Computed values

crystal & space group & case & functional & remark & result \\
\hline
hydroxyl-terminated hexagonal La$_{2}$O$_{3}$(0001) with a surface OH density of 10.0 nm⁻² & - & band of the bend of OH bonded to two La (mixed with the bend of OH bonded to three La; the 2nd highest in wavenumber of 3 such; one mode per cell) at the reacting site before the step O-H* + HfCl4 → O-HfCl3* + HCl, lateral cell size 1.2 nm² & r2SCAN+rVV10 & such values missed their lab check in r2SCAN+rVV10; one of several forms of this termination & harmonic frequency 631 1/cm; harmonic wavenumber after deuteration (H → D) 466 1/cm \\
quartz (SiO$_{2}$) & P3$_{2}$21 & lead at the silicon position, charge -1, spin 1/2, about C1 symmetry, nucleus: O with 1 Si at 1.58 Å and 1 Pb at 2.13 Å, 2.13 Å from the atom with the most spin & PBEsol on HSE06 geometries & the sign means little, as η is near 1 & ¹⁷O quadrupole coupling constant 4.02 MHz \\
the gas-phase ligand exchange TiHCl3 + AlH3 → TiH2Cl2 + AlH2Cl & - & - & collision-limit rate theory on CCSD(T)//ωB97X-D3(BJ) & not checked against measurements; no saddle was found, and the real rate may be far lower & log10 k$_{∞}$ at 100 °C (upper limit, k$_{∞}$ in cm³ molecule⁻¹ s⁻¹) -13.8; log10 k$_{∞}$ at 200 °C (upper limit, k$_{∞}$ in cm³ molecule⁻¹ s⁻¹) -12.6; log10 k$_{∞}$ at 300 °C (upper limit, k$_{∞}$ in cm³ molecule⁻¹ s⁻¹) -11.8; log10 k$_{∞}$ at 400 °C (upper limit, k$_{∞}$ in cm³ molecule⁻¹ s⁻¹) -11.2 \\
MeOH adsorbed on AlN(0001), with OH on three in four of the top Al atoms and H2O on the rest & - & adsorbed as the whole molecule, 1.00 per square nanometre & r2SCAN+rVV10 & not checked against measurements; the slab has an unscreened polarization field; the surface is metastable, as it has a lower form & adsorption energy, negative when adsorption is favourable -0.80 eV \\
reaction Si$_{2}$Cl$_{6}$* → SiCl$_{2}$SiCl$_{3}$* + Cl* on Co/Si-terminated CoSi(100) precovered with 1.9 (Cp) per nm² & - & simulation cell of 1.56 nm² in the surface plane & r2SCAN+rVV10//rev-vdW-DF2 & the same calculation in rev-vdW-DF2 missed its lab check on clean surfaces' barriers; the slab's lower magnetic state isn't used & activation barrier relative to the adsorbed reactant 0.16 eV; E$_{TS}$ − E(gas-phase reactant) -1.82 eV \\
reaction HCOOH* → HCO* + OH* on Ru(0001) precovered with 1.9 chd per nm² & - & 1.59 nm² cell, chd: 1,3-cyclohexadiene & rev-vdW-DF2 & this method missed its lab check on clean surfaces' barriers; an adsorbed state may be short-lived & activation energy of the reverse reaction from the separately adsorbed products 0.83 eV \\
Al$_{3}$O$_{3}$N (amorphous) & - & reaction Al-O + NH3 → Al-NH2 + H-O of one molecule with one Al-O bond, at one 1.98 Å bond picked as typical, with the attacked Al bonded to 3 O and 2 N, and the leaving O to 3 Al at angles of 88° and 123° to the bond, in the product & r2SCAN+rVV10 & a learned potential made the glass; other bonds change too & distance of the departing oxygen atom from the attacked aluminum atom 3.94 Å; separation between the Al under attack and the incoming molecule's N 2.01 Å; N–H distance (N from the molecule, H the transferred atom) 1.97 Å; O(leaving)–H(transferred) distance 0.97 Å \\
baddeleyite-type HfO$_{2}$ & - & defect pair of niobium at the hafnium position and tin at the hafnium position, charge 0, spin 1/2, about C1 symmetry, nucleus: Hf with 7 O at 2.05 to 2.26 Å, 4.04 Å from the atom with the most spin & DFT-HSE06 & hardly checked against measurements for such a metal; the isotropic part lacks core polarization & ¹⁷⁷Hf HFC principal value A$_{ii}$ (lowest in magnitude) 4.62 MHz; ¹⁷⁷Hf principal hyperfine coupling constant (middle by magnitude) 4.77 MHz; ¹⁷⁷Hf HFC principal value A$_{ii}$ (greatest in magnitude) 6.28 MHz \\
gaseous AsH(NH2) & - & name: amidohydridoarsenic & binary-encounter-Bethe (BEB) theory on G0W0 levels//ωB97X-D3(BJ) & this method missed its lab check & peak value of the total electron ionisation cross-section Q$_{ion}$ 7.57 Å² \\
InGaZnO4 & P2/m & Al on Ga's site next to interstitial F, with its cations ordered, net spin 2 μB at charge +1 and 1 μB at charge 0 & DFT-r2SCAN & the same atoms are lower as another defect; one charge would lose its carrier to a band; from an extrapolated curve; such values missed their lab check & Franck–Condon relaxation energy in charge state +1 after a vertical transition from charge state 0 0.31 eV; HR factor, q = +1, starting at the q = 0 geometry 6.3 \\
reaction HCOOH* → HCO* + OH* on Ir(111) precovered with 1.9 hfac per nm² & - & 1.61 nm² cell, hfac: hexafluoroacetylacetonate & rev-vdW-DF2 & this method missed its lab check on clean surfaces' barriers; the layer rearranges into a higher form than its reference, and a lower one may exist & activation energy of the reverse reaction from the separately adsorbed products 0.36 eV \\
shorted metal/ferroelectric/metal capacitor with a tetragonal BaTiO$_{3}$ (001) film (space group P4mm) between a SrO-ended SrRuO$_{3}$(001) bottom contact and an Ir(001) top contact & - & slab of 17 cation planes, TiO$_{2}$-terminated, cubic perovskite SrRuO$_{3}$ and fcc Ir strained to fit the film, sharp single-domain model, P directed toward the bottom interface after spontaneous reversal of the starting upward P & LDA on r2SCAN+rVV10 geometries & not checked against measurements; sensitive to spin; a band edge is near the Fermi level in r2SCAN+rVV10, so carriers may spill into the film & out-of-plane E-field in the film (negative if depolarizing) -0.9 MV/cm \\
monoclinic ZrO$_{2}$ & P2$_{1}$/c & defect pair of chlorine at the oxygen position and nitrogen at the oxygen position, charge +1, spin 1/2, on the O site with 3 Zr at a mean 2.09 Å and the O site with 3 Zr at a mean 2.09 Å, about C1 symmetry, nucleus: N with 3 Zr at 2.16 to 2.23 Å, part of the defect and with the most spin & DD-PBE0 on HSE06 geometries & this charge is never the stable one & ¹⁴N isotropic hyperfine coupling constant 16.9 MHz; nitrogen-14 anisotropic hyperfine parameter (A∥ − a)/2 36.3 MHz; ¹⁴N nuclear quadrupole coupling constant 6.18 MHz; Voronoi atomic spin population ρ 0.851 electrons \\
the aqueous reaction S(O)2(OH)(OOH) + [SiH2(OH)(BH3)]⁻ → H2SO4 + [SiH2(OH)(OBH3)]⁻ & - & undissociated molecules at 1 mol/L in pure water, no explicit solvent & PBE0-D3(BJ)/SMD//B3LYP-D4 & checked against only a few measurements & ΔG of reaction (25 °C) -479.6 kJ mol⁻¹ \\
an extra W atom in amorphous Si2N2O & - & charge 0, mean over cells & PBEsol on r2SCAN geometries & not checked against measurements; a learned potential made the glass; a lower path may be missing; charge or spin leaves the guest in some cells; the guest binds to a flaw of the glass in some cells & E$_{m}$ for migration 10 Å away from the lowest-energy site 4.07 eV \\
amorphous In-Ga-O with In:Ga = 3:1 & - & O atom (bonded to 4 In at 2.07 to 2.35 Å), no defects, quench #7 & r2SCAN with semicore states & such values missed their lab check; a learned potential made the glass & NQCC C_Q for ¹⁷O 1.95 MHz \\
Si-I & - & defect pair of a substitutional germanium atom and a substitutional tellurium atom, μ$_{tot}$(q = +1) = 1 μB, μ$_{tot}$(q = 0) = 0 μB & DFT-r2SCAN & depends on the cell's size; such values missed their lab check & spectral width of the emission at T = 0 K (e⁻ capture, initial q = +1) 0.04 eV; luminescence band width at 0 K for capture of a hole by the defect with charge 0 0.04 eV \\
SiH$_{2}$I$_{2}$(ads) → SiH$_{2}$I(ads) + I(ads) on Ti$_{5}$Si$_{3}$(0001) with mixed Si/Ti termination & - & - & rev-vdW-DF2 & not checked against measurements; the program warned about an electronic state; an adsorbate has partly split & ΔE$_{r}$ (each adsorbed species calculated separately) -1.75 eV \\
reaction Rh(cod)(Cp)* + O* → Rh(cyclo[CCHCHCHCH])(cod)* + OH* on Rh(100) & - & cod: 1,5-cyclooctadiene & optB88-vdW//rev-vdW-DF2 & this method puts whole depositions too far uphill; an adsorbate's ring lies on the surface, and has nearly left its metal & ΔE$_{r}$ (each adsorbed species calculated separately) -2.22 eV \\
step MoO$_{2}$Br$_{2}$* + Al* → MoO$_{2}$Br* + AlBr* on Mo(321) with a preadsorbed Al coverage of 5.4 nm⁻² & - & simulation cell of 1.11 nm² in the surface plane & optB88-vdW//rev-vdW-DF2 & the same calculation in rev-vdW-DF2 missed its lab check on clean surfaces' barriers; it may split as it lands & activation energy relative to the separately adsorbed reactants 0.30 eV \\
t-phase HfO$_{2}$ (P42/nmc) with 6.25% Nd (cation-site basis) and 1.56% compensating O vacancies (O-site basis) & - & epitaxial constraint: polar phase (001), biaxial strain 0%, orientation of lowest energy for this phase, 1 SQS, Hf$_{30}$Nd$_{2}$O$_{63}$ & DFT-r2SCAN & not checked against measurements; the tetragonal cell is distorted, and is tetragonal only on average & mean high-frequency relative permittivity 4.69 \\
amorphous In-Zn-O with In:Zn = 5:1 & - & O atom (neighbours Zn at 1.93 Å (which has 4 O), In at 2.12 Å (6 O), In at 2.15 Å (6 O), Zn at 2.16 Å (5 O)), defect-free, melt-quenched sample 7, broadened by 1 eV, energy scale aligned to the experimental peak of ZnO & LAK with a full core hole on r2SCAN geometries & such values missed their lab check; a learned potential made the glass & O K-edge onset energy (σ = 0.25 Mb) 531.76 eV; O K-edge absorption centroid position in the 528–548 eV window 538.46 eV; X-ray absorption peak energy E$_{p}$ (O K edge, 1st of 3 peaks) 533.5 eV; E$_{peak}$ (O K-edge XAS, 2nd of 3 peaks) 536.7 eV; O K-edge absorption peak energy (3rd of 3 peaks) 539.5 eV \\
Ni & Fm$\bar{3}$m & defect pair of a substitutional zinc atom and a monovacancy, in the most stable geometry along its diffusion pathway & RPBE & this method missed its lab check & Ω$_{rel}$ -1.5 Å3 \\
4H-SiC & P63mc & Mg on Si's site, 4H polytype, charge 0, C3v symmetry & RPBE at r2SCAN's lattice & - & average Mg–C bond length (4 bonds of the defect Mg, 96-site supercell, single k-point) 2.099 Å \\